Computed values

At the HSE06 level, ordered Sn0.2Ge0.8S0.2Te0.8 (No. 8) shows a computed widest band gap in the vicinity of the Fermi level of 0.632 eV and a computed occupied-unoccupied gap of 0.632 eV.

At the PBE level, oxygen-site nitrogen (NO) (site 3 of 3) in ordered Ba0.5Sr0.5TiO3 (No. 38) (16.7% N doping) shows a computed widest band gap in the vicinity of the Fermi level of 0.951 eV and a computed occupied-unoccupied gap of 0.000 eV. In the lab, Ba0.5Sr0.5TiO3 (alloy, Pm-3m) shows an optical gap of 3.96 eV (film).

According to LDA, an ultrathin sheet of tungsten molybdenum sulfide (WMo2S6) has a computed widest band gap in the vicinity of the Fermi level of 1.756 eV and a computed occupied-unoccupied gap of 1.756 eV.

According to RPBE, ordered Ge0.125Si0.875 (No. 160) has a computed widest band gap in the vicinity of the Fermi level of 0.591 eV and a computed occupied-unoccupied gap of 0.591 eV.

At the PBEsol level, niobium-site titanium (TiNb) in barium niobium oxide (Ba4Nb2O9) (No. 176) (1-in-4 replacement) shows a computed widest band gap in the vicinity of the Fermi level of 3.545 eV and a computed occupied-unoccupied gap of 0.000 eV.

According to HSE06@PBE, germanium-site oxygen (OGe) in ordered Si0.5Ge0.5 (No. 166) (1-in-14 replacement) has a computed widest band gap in the vicinity of the Fermi level of 0.666 eV and a computed occupied-unoccupied gap of 0.666 eV. When Si0.5Ge0.5 (alloy, amorphous) is measured, the optical gap is 1.43 eV (film, hydrogenated a-Si,Ge:H, about 50 at.% Ge, magnetron sputtered, Tauc plot).

According to GFN1-xTB (tight binding), a neutral oxygen interstitial defect (O_i) in ordered Ge0.5Si2.5N4 (No. 6) (28-atom supercell) has a computed widest band gap in the vicinity of the Fermi level of 3.952 eV and a computed occupied-unoccupied gap of 3.952 eV.

According to PBE, nitrogen-site oxygen (ON) (site 6 of 6) in ordered Ga0.5Al0.5N (No. 6) (1-in-12 replacement) has a computed widest band gap in the vicinity of the Fermi level of 1.792 eV and a computed occupied-unoccupied gap of 0.000 eV.

At the HSE06 level, TiSnS3Se (No. 156) shows a computed widest band gap in the vicinity of the Fermi level of 0.469 eV and a computed occupied-unoccupied gap of 0.469 eV.

At the HSEsol level, a neutral hydrogen interstitial defect (H_i) in 2H-molybdenum diselenide (24-atom supercell) shows a computed widest band gap in the vicinity of the Fermi level of 0.782 eV and a computed occupied-unoccupied gap of 0.000 eV. Measurements on undoped MoSe2 (P63/mmc) find a band gap of 1.1 eV (indirect).

At the PBEsol level, titanium-site tantalum (TaTi) in TiSi2O6 (No. 21) (1-in-4 replacement) shows a computed widest band gap in the vicinity of the Fermi level of 3.331 eV and a computed occupied-unoccupied gap of 0.840 eV.

According to vdW-DF-C09, selenium-site sulfur (SSe) in ordered Cd0.75Zn0.25Se (No. 215) (1-in-16 replacement) has a computed widest band gap in the vicinity of the Fermi level of 0.769 eV and a computed occupied-unoccupied gap of 0.769 eV.

According to HSE03, sulfur-site chlorine (ClS) in a sheet of germanium monosulfide (1-in-16 replacement) has a computed widest band gap in the vicinity of the Fermi level of 1.077 eV, a computed occupied-unoccupied gap of 0.000 eV and a maximum atom-resolved spin moment of 0.115 μ_B.

According to RPBE, a neutral antimony-on-tellurium antisite defect (SbTe) (3-fold site) in a sheet of antimony telluride (-2% in-plane biaxial strain, 45-atom supercell) has a computed widest band gap in the vicinity of the Fermi level of 0.789 eV and a computed occupied-unoccupied gap of 0.000 eV.

At the HSE06@PBE level, ordered Ge0.5Si0.5O2 (No. 65) shows a computed widest band gap in the vicinity of the Fermi level of 5.186 eV and a computed occupied-unoccupied gap of 5.186 eV.

At the LDA level, selenium-site tellurium (TeSe) (site 4 of 7) in ordered MoS0.25Se1.75 (No. 156) (1-in-21 replacement) shows a computed widest band gap in the vicinity of the Fermi level of 0.590 eV and a computed occupied-unoccupied gap of 0.590 eV.